First-principles data

| crystal | symmetry | system | method | remark | result |
|---|---|---|---|---|---|
| sphalerite zinc(II) selenide | - | Ba dopant on a Zn site (BaZn) | HSE06 hybrid DFT | a charge may not be stable; the host's gap may be too narrow | (+/2+) thermodynamic transition level above the valence band edge 0.16 eV; (+/2+) thermodynamic transition level below the conduction band edge 2.26 eV; (0/+) thermodynamic transition level above the valence band edge 0.18 eV; (0/+) thermodynamic transition level below the conduction band edge 2.24 eV |
| Si₂CN₄ (silicon carbodiimide nitride) | Aea2 | Ta dopant on a Si site (TaSi) | HSE06 hybrid DFT | spin-orbit coupling matters here, and is left out; less sure for a partly filled d or f shell; a charge may not be stable; the carriers may be the host's own; the host's gap may be too narrow; this method missed its lab check | (2−/−) thermodynamic transition level above the valence band edge 4.42 eV; (2−/−) thermodynamic transition level below the conduction band edge 1.36 eV |
| rock-salt lead sulphide | - | Nb dopant on a Pb site (NbPb) | DD-RSH-CAM | spin-orbit coupling matters here, and is left out; less sure for a partly filled d or f shell; this method missed its lab check | (2+/3+) thermodynamic transition level above the valence band edge 0.45 eV; (2+/3+) thermodynamic transition level below the conduction band edge 0.14 eV |
| m-hafnium dioxide | - | Sr dopant on a Hf site complexed with a Ti dopant on a Hf site (SrHf–TiHf), in its lowest form at each charge | HSE06 hybrid DFT | the pair may not be bound; not checked against measurements | (3−/2−) thermodynamic transition level above the valence band edge 4.42 eV; d(E_T − E_V)/dp, -2/-3 level 22 meV/GPa; pressure coefficient of the depth of the (-2/-3) charge transition level below the conduction band edge -22 meV/GPa |
| zinc-blende ZnS | F4̄3m | Ag dopant on a Zn site complexed with an Al dopant on a Zn site (AgZn–AlZn), in its lowest form at each charge | r2SCAN meta-GGA | not checked against measurements | (0/+) thermodynamic transition level above the valence band edge 0.05 eV; d(E_T − E_V)/dp, +1/0 level -7 meV/GPa; pressure coefficient of the depth of the (+1/0) charge transition level below the conduction band edge 66 meV/GPa |
| ordered Mg₀.₇₅Cd₀.₂₅Te | P4̄3m | interstitial C atom (Cᵢ), an ordered alloy | r2SCAN+rVV10 with HSE06 band edges | a lower state may be missing; spin-orbit coupling matters here, and is left out; a charge may not be stable; the host's gap may be too narrow | (+/2+) thermodynamic transition level above the valence band edge 0.27 eV; (+/2+) thermodynamic transition level below the conduction band edge 2.49 eV; (2−/−) thermodynamic transition level above the valence band edge 2.54 eV; (2−/−) thermodynamic transition level below the conduction band edge 0.21 eV |
| 3C-SiC | F-43m | Au on Si's site, net spin 1 μB at charge +2 and 2 μB at charge +1 | HSE06 hybrid DFT | - | (+/2+) thermodynamic transition level above the valence band edge 0.09 eV; (+/2+) thermodynamic transition level below the conduction band edge 2.13 eV |
| Zn_Se in free-standing monolayer 2H-WSe₂ | - | - | r2SCAN+rVV10 + spin-orbit coupling | such values missed their lab check | (0/+) thermodynamic transition level above the valence band edge -0.13 eV; (0/+) thermodynamic transition level below the conduction band edge 1.54 eV; position of the +1/0 defect transition level relative to E_vac -5.22 eV; (−/0) thermodynamic transition level above the valence band edge 1.04 eV; (−/0) thermodynamic transition level below the conduction band edge 0.38 eV; position of the 0/-1 defect transition level relative to E_vac -4.05 eV |
| ordered Ga₀.₇₅Al₀.₂₅P | P4̄3m | interstitial Mo atom (Moᵢ), an ordered alloy | DD-RSH-CAM | a lower state may be missing; less sure for a partly filled d or f shell; this method missed its lab check | (+/2+) thermodynamic transition level above the valence band edge 0.60 eV; (+/2+) thermodynamic transition level below the conduction band edge 1.77 eV; (0/+) thermodynamic transition level above the valence band edge 1.18 eV; (0/+) thermodynamic transition level below the conduction band edge 1.19 eV |
| hafnon (hafnium orthosilicate) | - | N dopant on an O site (NO), net spin 1 μB at charge +4 and 2 μB at charge +3 | HISS | it has rearranged away from the named sites; the same atoms are lower as another defect; one charge is never the lowest (negative U); the spin is unsure; this method missed its lab check | (3+/4+) thermodynamic transition level above the valence band edge 3.41 eV; (3+/4+) thermodynamic transition level below the conduction band edge 4.80 eV |
| ordered PbZr₀.₅Ti₀.₅O₃ | R3m | Au dopant on a Ti site (AuTi) | G0W0@r2SCAN + r2SCAN relaxation energies | spin-orbit coupling matters here, and is left out; less sure for a partly filled d or f shell; the host's gap is unsure; not converged with the cell's size; not checked against measurements | (3−/−) thermodynamic transition level above the valence band edge 1.58 eV |
| wurtzite zinc(II) oxide | - | vanadium dopant on a Zn site, in its lowest form at each charge | HSE06 hybrid DFT | not checked against measurements | (+/2+) thermodynamic transition level above the valence band edge 1.41 eV; d(E_T − E_V)/dp, +2/+1 level -24 meV/GPa; pressure coefficient of the depth of the (+2/+1) charge transition level below the conduction band edge 41 meV/GPa |
| Al7BN8 | Cm | Au on B's site, an ordered alloy | HSE06 hybrid DFT | spin-orbit coupling matters here, and is left out; less sure for a partly filled d or f shell; the host's gap may be too narrow | (2−/−) thermodynamic transition level above the valence band edge 2.30 eV; (2−/−) thermodynamic transition level below the conduction band edge 2.75 eV |
| CuAu-ordered GaAlAs2 | P-4m2 | K on Al's site, an ordered alloy | HSE06 hybrid DFT | - | (2−/−) thermodynamic transition level above the valence band edge 0.98 eV; (2−/−) thermodynamic transition level below the conduction band edge 0.86 eV |
| normal spinel magnesium aluminum oxide | - | Sn dopant on a Mg site (SnMg) | G0W0@r2SCAN + r2SCAN relaxation energies | the host's gap may be too narrow; not converged with the cell's size; not checked against measurements | (+/2+) thermodynamic transition level above the valence band edge 4.82 eV; (0/+) thermodynamic transition level above the valence band edge 5.26 eV |
| WO₃ (tungstic oxide) | P2₁/c | interstitial Pt atom (Ptᵢ) | HSE06 hybrid DFT | a lower state may be missing; spin-orbit coupling matters here, and is left out; less sure for a partly filled d or f shell; the host's gap is unsure; this method missed its lab check | (2+/4+) thermodynamic transition level above the valence band edge 1.87 eV; (2+/4+) thermodynamic transition level below the conduction band edge 1.29 eV |